DFT results

Task: estimate the PET-OMAD-S (machine-learned potential) result for Ti$_3$BC$_3$ (P4/mmm).
Answer: shear modulus (Hill average) 121.0 GPa, Young's modulus (Hill average) 305.0 GPa, elastic constant C11 387.5 GPa, elastic constant C12 152.6 GPa, elastic constant C13 58.88 GPa and elastic constant C33 605.4 GPa

Task: estimate the PET-OMAD-S (machine-learned potential) result for GaSbSSe3 (P1).
Answer: shear modulus (Hill average) 8.89 GPa, Young's modulus (Hill average) 22.00 GPa, Poisson's ratio (Hill average) 0.238, longitudinal speed of sound in a polycrystal 2.349 km/s, transverse speed of sound in a polycrystal 1.377 km/s and elastic Debye temperature 151.1 K

Q: What does PET-OMAD-S (machine-learned potential) give for BeHg$_3$S$_4$ (P$\bar{4}$3m)?
A: The shear modulus (Hill average) is 21.77 GPa, the Young's modulus (Hill average) is 58.82 GPa, the highest zone-centre vibration of the computed cell is 480.5 cm⁻¹, the energy of mixing from BeS and HgS in the F-43m structure is 36.41 meV/atom, the Poisson's ratio (Hill average) is 0.351 and the longitudinal speed of sound in a polycrystal is 3.678 km/s.

Task: estimate the MACE-MPA-0+D3(BJ) (machine-learned potential) result for TiZr$_2$Se$_3$S$_3$ (P1).
Answer: shear modulus (Hill average) 24.74 GPa, Young's modulus (Hill average) 61.00 GPa and Poisson's ratio (Hill average) 0.233

Q: What does PET-OMat-S (machine-learned potential) give for CuAlSn (F$\bar{4}$3m)?
A: The shear modulus (Hill average) is 25.55 GPa, the Young's modulus (Hill average) is 68.41 GPa, the elastic constant C11 is 102.3 GPa, the elastic constant C12 is 54.97 GPa, the elastic constant C44 is 26.87 GPa and the Poisson's ratio (Hill average) is 0.339.

Task: estimate the optPBE-vdW result for Fr$_2$MoAgI$_6$ (Fm$\bar{3}$m).
Answer: shear modulus (Hill average) 8.38 GPa, Young's modulus (Hill average) 22.21 GPa, elastic constant C11 31.21 GPa, elastic constant C12 16.32 GPa, elastic constant C44 9.06 GPa and largest spin moment on one atom 2.455 μB

Task: estimate the PET-OMAD-S (machine-learned potential) result for Fe$_3$Ti$_2$Si (P$\bar{3}$m1).
Answer: shear modulus (Hill average) 118.6 GPa, Young's modulus (Hill average) 300.2 GPa, highest zone-centre vibration of the computed cell 322.3 cm⁻¹, energy of mixing from FeSi and FeTi in the Pm-3m structure -146.1 meV/atom, Poisson's ratio (Hill average) 0.266 and longitudinal speed of sound in a polycrystal 7.302 km/s

Task: estimate the PET-OMat-S (machine-learned potential) result for NiCo2In3 (P4/mmm).
Answer: shear modulus (Hill average) 38.36 GPa, Young's modulus (Hill average) 103.6 GPa, elastic constant C11 138.5 GPa, elastic constant C12 99.21 GPa, elastic constant C13 106.6 GPa and elastic constant C33 138.3 GPa